Computed values

Crystal & Symmetry & Case & Functional & Remark & Result \\
\hline
NaSn2 intermetallic & I4/mmm & - & WC & doubtful & mean Fermi speed 8.476 10⁵ m/s \\
PtCuSn2 & Pnnm & +1.5% biaxial strain in the (001) plane & DFT (PBE) & - & V/N 20 A^3/atom \\
FeB-type MnB & Pnma & +1.5% biaxial strain in the (001) plane & SevenNet-0 (machine-learned potential) & - & strain energy 3.225 meV atom⁻¹; average in-plane normal stress (+ tensile, − compressive) 4.057 GPa \\
ordered Cd0.5Zn0.5S0.75Se0.25 & P3m1 & fixed Mg2Zn2S3Se cell & DFT (PBE) & - & wavenumber of the lowest-lying optical phonon at the Brillouin zone centre (negative if imaginary) 29.82 1/cm \\